Ba3Sc2WO9 [P-3m1] by r2SCAN+rVV10 -> energy of formation -3.40 eV per atom
NaHgPO4 [Cmcm] by r²SCAN -> energy of formation -1.86 eV per atom
Cs2U2O7 [C2/m] by r²SCAN -> energy of formation -3.03 eV per atom [measured: formation enthalpy -3220 kJ/mol, or -3.0339 eV/atom (298.15 K)]
NiSiSe [#29] by r2SCAN+rVV10 -> energy of formation -0.35 eV per atom
CuAl2SiP3Se [#31] by r²SCAN -> energy of formation -0.53 eV per atom
Y2RuIn [#123] by r²SCAN -> energy of formation -0.52 eV per atom
VReO6 [#5] by r2SCAN+rVV10 -> energy of formation -1.94 eV per atom
Pd2CuIn [#139] by r²SCAN -> energy of formation -0.44 eV per atom